Calculations on hexagonal InGaO3 with DFT-PBE yield an E_form of -1.69 eV/atom. Calculations on WMoGe2Si2 (Amm2) with DFT (r2SCAN) (remark: doubtful: it includes the strain energy of another functional's geometry) yield an E_form of -0.17 eV/atom. With PET-OMat-S (machine-learned potential), we obtain for NbSnReWS8 (Pmm2) (remark: doubtful: it includes the strain energy of another functional's geometry) an E_form of -0.45 eV/atom. Calculations on Hf2ZrSnO8 (I-42m) with DFT (r2SCAN) yield an E_form of -3.32 eV/atom. With PET-OMat-S+D3(BJ) (machine-learned potential), we obtain for Zn5S3SeTe (Imm2) an E_form of -0.70 eV/atom. Calculations on MgSn5O6 (P4mm) with DFT-PBE (remark: doubtful: it includes the strain energy of another functional's geometry) yield an E_form of -1.31 eV/atom. Calculations on Pb2SbVO6 (Amm2) with DFT-PBEsol yield an E_form of -1.60 eV/atom. Calculations on RhMnS4 (P21/c) with DFT (LDA) yield an E_form of -0.93 eV/atom. With DFT-PBE, we obtain for Be3Fe20C6 (Fm-3m) an E_form of 0.03 eV/atom. Calculations on W3Nb4 (R-3m) with DFT-PBEsol yield an E_form of 0.36 eV/atom. With DFT-PBEsol, we obtain for Pd2GeIn (C222) an E_form of -0.25 eV/atom. Calculations on CoPbH3 (Cmcm) with rev-vdW-DF2 yield an E_form of 0.24 eV/atom.